Calculated properties

r²SCAN run on B2 MgAg, +3% biaxial strain in the (001) plane finished: near-Fermi-level density of states (DOS, window half-width ≈ 0.2 eV) = 0.272 states/eV per atom, mean carrier speed at the Fermi energy = 13.14 10⁵ m/s, direction-averaged Drude plasma frequency = 8.566 eV, ωp (basal plane) = 8.585 eV, Drude ħω_p (c-axis component) = 8.527 eV, product of resistivity and electron mean free path, averaged over directions = 9.316 10⁻¹⁶ Ω m²